* Sc$_{2}$TiGaC (space group P4/mmm): rVV10 calculated E$_{g}$ 0.0 eV
* MgIn$_{3}$Ga$_{2}$O$_{8}$ (space group Imm2): r2SCAN calculated E$_{g}$ 0.0 eV
* CeAgGe (space group P6$_{3}$mc): GAM (remark: doubtful: it relaxed to a cell whose proportions differ from the given one's by over 8%) calculated E$_{g}$ 0.0 eV
* CdZn$_{2}$SSe$_{2}$ (space group Cm): TASK calculated E$_{g}$ 2.6 eV